Calculated properties

Q: What does r²SCAN+SOC give for Cu2InAlSe4 (I-42m) (remark: The undoped crystal's own electrons and holes change the coefficient by 10 μV/K or more up to 10¹⁹ per cm³ at 600 K and up to 10¹⁹ at 900 K, and the second set's often at heavier doping and lower temperature too. Those values, of which some even have their sign reversed, hang on the gap, and on giving electrons and holes the same relaxation time. r2SCAN usually makes a gap too narrow. HSE06 gives these bands a gap of 1.14 eV)?
A: The electrical conductivity per relaxation time σ/τ of the undoped material at room temperature is 0.00055 ×10¹⁸ per Ω m s, the electrical conductivity per relaxation time σ/τ of the undoped material at 600 K is 0.086 ×10¹⁸ per Ω m s and the electrical conductivity per relaxation time σ/τ of the undoped material at 900 K is 0.58 ×10¹⁸ per Ω m s.

Task: estimate the r²SCAN+rVV10 result for W₃Te₄Se₂ (P6̄m2).
Answer: shortest W–Se distance 2.57 angstrom and shortest W–Te distance 2.71 angstrom